Calculated properties

formula  space group  method  calculated least direct gap [eV]  experiment
Y2S3  R-3c, rhombohedral  r²SCAN  3.06  Y2S3 (monoclinic, P21/m): band gap 2.58 eV
ScAuPb  F-43m, cubic  HSE06  0.54  -